Simulation summary

At the r2SCAN molecular dynamics level, the recoil ejection of O from the surface of amorphous SiO2 with a free OH surface concentration of 1.4 × 10¹⁴ cm⁻² (single trajectory, O bonded to 2 Si atoms of the slab and 0.64 Å lower than the highest atom, given 11.25 eV of kinetic energy along the outward normal, 1.45 nm² supercell, T = 0 K) (remark: a learned potential made the glass) shows a maximum attractive force on the departing O atom of 7.44 eV/Å, a height of the O atom above its initial position when the force peaks of 0.89 Å, an exit angle relative to the surface normal as the oxygen breaks free of 16 °, a parallel kinetic energy E∥ of O on clearing the surface of 0.05 eV, a kinetic energy in the slab upon escape of the oxygen atom of 0.70 eV and a Δr_max of the slab atoms as the ejected O comes clear of 0.50 Å.

According to r2SCAN molecular dynamics, the recoil ejection of O from the surface of pristine (-111) facet of m-HfO2 (outermost surface O, 2-fold coordinated to Hf, one run after a 10.97 eV kick straight out along the normal, lateral cell area 1.31 nm², 0 K) has a maximum attractive force on the departing O atom of 5.99 eV/Å, a height of the O atom above its initial position when the force peaks of 0.80 Å, an exit angle relative to the surface normal as the oxygen breaks free of 27 °, a parallel kinetic energy E∥ of O on clearing the surface of 0.30 eV, a kinetic energy in the slab upon escape of the oxygen atom of 0.29 eV and a Δr_max of the slab atoms as the ejected O comes clear of 0.20 Å.

According to r2SCAN molecular dynamics, the recoil ejection of O from the surface of initially clean TiN(100) with 5.6 O atoms added per nm² (outermost surface O, 2-fold coordinated to Ti, one run after a 9.942 eV kick straight out along the normal, lateral cell area 0.71 nm², 0 K) has a maximum attractive force on the departing O atom of 6.41 eV/Å, a height of the O atom above its initial position when the force peaks of 0.80 Å, an exit angle relative to the surface normal as the oxygen breaks free of 0 °, a parallel kinetic energy E∥ of O on clearing the surface of 0.00 eV, a kinetic energy in the slab upon escape of the oxygen atom of 0.34 eV and a Δr_max of the slab atoms as the ejected O comes clear of 0.25 Å.

At the r2SCAN molecular dynamics level, the recoil ejection of O from the surface of O-modified W(110) (3.5 O nm⁻² added to the bare surface) (outermost surface O, 3-fold coordinated to W, one run after a 7.79 eV kick straight out along the normal, lateral cell area 0.85 nm², 0 K) shows a maximum attractive force on the departing O atom of 5.43 eV/Å, a height of the O atom above its initial position when the force peaks of 0.71 Å, an exit angle relative to the surface normal as the oxygen breaks free of 4 °, a parallel kinetic energy E∥ of O on clearing the surface of 0.00 eV, a kinetic energy in the slab upon escape of the oxygen atom of 0.16 eV and a Δr_max of the slab atoms as the ejected O comes clear of 0.12 Å.